## c-Si, pair made of nitrogen at an interstitial site and carbon at a substitutional site, charge 0, C1 symmetry, local vibrational mode: the highest of 5
RPBE at r²SCAN's lattice results
harmonic wavenumber (64-site cell, one k-point): 838 cm-1

## α-cristobalite SiO₂(101) with a single-silanol density of 4.9 nm⁻², band of the Si-O stretch of OH bonded to Hf and Si (mixed with the motion of the slab's own bonds; one mode per cell) at the reacting site before the step O-HfCl3* + N2H4 → O-HfCl2(NHNH2)* + HCl (earlier: HfCl4 binds at O-H and loses Cl as HCl), slab model with a cell area of 1.6 nm²
GGA-PBEsol results
remark: such values missed their lab check in r2SCAN+rVV10; less sure, as it couples to atoms that were held
harmonic wavenumber: 810 cm-1